Computed values

* Hf3RuCN3 in Pm-3m: DFT (LDA) (remark: doubtful: it includes the strain energy of another functional's geometry) formation energy per atom -1.31 eV atom⁻¹
* Sn2HgMgAs3P in P1, no. 1, +1.5% isotropic strain within the (001) plane: DFT (r2SCAN) lowest zone-center optical phonon frequency (negative if imaginary) 40.73 cm^-1
* La4PAsSb2 in P2/m, no. 10, -1% strain applied along the [001] axis: DFT (PBEsol) lowest zone-center optical phonon frequency (negative if imaginary) 67.60 cm^-1
* Fe4Al3 in I4/mmm, +4.5% uniaxial strain along [001], other dimensions held: DFT (r2SCAN) computed band gap 0.00 eV
* Al3LiTi2 in Cmmm, no. 65: DFT (r2SCAN) formation energy per atom -0.34 eV atom⁻¹
* In2AgLiS4 in I-4, no. 82: PET-MAD-S 1.6 (machine-learned potential) bulk modulus B 46 GPa
* Zn2CdMgTe4 in I-4, no. 82: DFT (PBEsol) cell volume per atom 30.7 A^3/atom
* GeSi5 in Imm2, no. 44, +2% strain applied along the [001] axis: DFT (PBEsol) cell volume per atom 20.6 A^3/atom